Computed values

1. Ge3Si2 (I41/amd), (001) surface, 20.9 Å film, hydrogen-capped: HSE computed band gap 1.34 eV; vs observed: Si0.4Ge0.6 (alloy, amorphous): optical gap = 1.41 eV (film, hydrogenated alloy)